Simulation summary

Compound, System, Theory, Remark, Result
amorphous InGaZnO₄ quenched at 270 K/ps, "Zn atom (bonded to 5 O; 3.87 Å from the defect) at an O vacancy holding one H (charge +1; as H on metal; the missing O was bonded to 2 In and 1 Ga; nearest metals Ga at 1.9 Å, In at 2.1 Å, In at 2.5 Å, Ga at 3.5 Å and In at 3.5 Å)", r²SCAN, "not checked against measurements; a learned potential made the glass; without the cell's charged background, about 0.2 eV higher per unit of positive charge; with the core hole its sign may differ", "initial-state Zn 1s binding energy relative to the average for zinc in the defect-free film 0.29 eV; Zn 1s BE shift (initial state only, same atom, defective minus pristine) 0.03 eV"
"methylated amorphous SiO2 (a model of SiOCH), with 2.8 Si-CH3 and 1.4 OH per nm²", "HCOOH adsorbed, 1.45 nm² cell, gas at 10 Pa", transition-state theory on rev-vdW-DF2//r²SCAN+rVV10, not checked against measurements; one patch of a glass that a learned potential made; the slab may have a lower form, "log10(θ) at adsorption-desorption equilibrium for the intact molecule, 250 °C, reactions ignored -6.1"